CaSi2Y2 in P4/mbm, No. 127
functional: r2SCAN
volume per atom: 24.2 Å^3/atom

Al2MnTi5 in I4/mmm, No. 139
functional: r2SCAN
Mn-site V_zz: 4.36 ×10²¹ V/m²
Mn quadrupolar asymmetry parameter η_Q: 0.00
size of the Mn NMR quadrupolar coupling C_Q: 34.8 MHz
highest nuclear quadrupole resonance frequency of manganese: 10.4 MHz
Al-site V_zz: -0.89 ×10²¹ V/m²
Al quadrupolar asymmetry parameter η_Q: 0.00

LiNbAs2O6 in C2
functional: r2SCAN shifted to the HSE06 gap
refractive index extrapolated to infinite wavelength: 2.01
electronic contribution to the dielectric constant: 4.02
refractive index at 589 nm: 2.06
long-wavelength birefringence: 0.208
birefringence value (Δn) at λ = 589 nm: 0.240
ν_d: 25

CaLaBiO in P4/nmm
functional: r2SCAN+rVV10
3d-projected local density of states at the Fermi level per eV per calcium atom: 0.038
5d-projected local density of states at the Fermi level per eV per lanthanum atom: 0.19
4f-projected local density of states at the Fermi level per eV per lanthanum atom: 0.037
6s-projected local density of states at the Fermi level per eV per bismuth atom: 0.001
6p-projected local density of states at the Fermi level per eV per bismuth atom: 0.39
2p-projected local density of states at the Fermi level per eV per oxygen atom: 0.037